r²SCAN with HSE06 band edges gives Bi-site Pb in BiB₂O₄F (P3₂) (in the growth environment that most promotes this defect) a defect formation energy at mid-gap of 0.04 eV.
r²SCAN with HSE06 band edges gives Al-site Ti in sillimanite (Al₂SiO₅) (4c site (0.15, 0.25, 0.36), most favorable growth conditions for this defect) a defect formation energy at mid-gap of 0.21 eV.